DFT results

[r2SCAN meta-GGA] MgAu2Ga (P63/mmc, No. 194): compression modulus = 107 GPa
[r2SCAN meta-GGA] TiCo6Al (Fm-3m, No. 225): compression modulus = 181 GPa
[r2SCAN meta-GGA] NiGeAs (Pmn21, No. 31): compression modulus = 122 GPa
[r2SCAN meta-GGA] Ni4ZnAl2Ge (I4/mmm, No. 139): compression modulus = 177 GPa
[r2SCAN meta-GGA] TiFeOsSi (F-43m, No. 216): compression modulus = 268 GPa
[r2SCAN meta-GGA] ZnSc4Hf(AsO4)6 (Cm, No. 8): compression modulus = 46 GPa
[r2SCAN meta-GGA] Pd2Cu8AgAu13 (Cmmm, No. 65): compression modulus = 155 GPa
[r²SCAN+rVV10] Sr4O3 (Pm-3m, No. 221): compression modulus = 68 GPa
[r2SCAN meta-GGA] Nb2Mn2FeSi (Cmcm, No. 63): compression modulus = 189 GPa
[DFT-LDA] HfZnSi (I4/mmm, No. 139): compression modulus = 143 GPa
[r2SCAN meta-GGA] AgPtO3 (Cmmm, No. 65): compression modulus = 178 GPa
[r2SCAN meta-GGA] Fe3GaB2 (P6/mmm, No. 191): compression modulus = 137 GPa
[r2SCAN meta-GGA] Cd2P5 (F-43m, No. 216): compression modulus = 53 GPa
[r2SCAN meta-GGA] Na3Bi2O6 (P2/c, No. 13): compression modulus = 59 GPa
[r²SCAN+rVV10] K2ZnZrSe3S (Cm): compression modulus = 42 GPa
[r²SCAN+rVV10] MgPdTe2 (P4/mmm): compression modulus = 74 GPa